Simulation summary

wurtzite-structure GaN with 33.3% of its cation sites occupied by In, (0001) film, equibiaxial strain -1%, one SQS realization, cell contents Ga₃₂In₁₆N₄₈; DFT-LDA (remark: not checked against measurements); k_t² 1.9 %
wurtzite-structure GaN with 25% of its cation sites occupied by Sc, (0001) film, equibiaxial strain -1%, one SQS realization, cell contents Ga₃₆Sc₁₂N₄₈; GGA-PBEsol (remark: not checked against measurements); k_t² 4.4 %
(Li, Al)-codoped w-ZnO with Li on 8.33% and Al on 8.33% of cation sites, no applied stress, one SQS realization with cell contents Zn₄₀Li₄Al₄O₄₈; DFT-LDA (remark: not checked against measurements); k_t² 8.1 %
Al₀.₇₅Sc₀.₂₅N (wurtzite), Zr content 12.5% of cation sites, compensating cation vacancies 4.17% of cation sites, no applied stress, one SQS realization with cell contents Al₂₈Sc₁₂Zr₆N₄₈; GGA-PBEsol (remark: the same calculation in r2SCAN+rVV10 missed its lab check); k_t² 26.8 %
wurtzite ZnO with Y on 8.33% of the cation sites and compensating vacancies on 4.17% of the cation sites, stress-free, one quasi-random Zn42Y4O48 cell; HSE (remark: not checked against measurements; functionals disagree widely); k_t² 0.0 %
wurtzite-structure AlN with 25% of its cation sites occupied by Yb, no applied stress, one SQS realization with cell contents Al₃₆Yb₁₂N₄₈; DFT-LDA (remark: the same calculation in r2SCAN+rVV10 missed its lab check); k_t² 15.3 %
wurtzite-structure GaN with 33.3% of its cation sites occupied by Sc, (0001) film, equibiaxial strain -2%, one SQS realization, cell contents Ga₃₂Sc₁₆N₄₈; r²SCAN (remark: not checked against measurements); k_t² 3.2 %
wurtzite GaN with Sc on 41.7% of the cation sites, (0001) film at -2% biaxial strain, one quasi-random Ga28Sc20N48 cell; GGA-PBEsol (remark: not checked against measurements); k_t² 4.8 %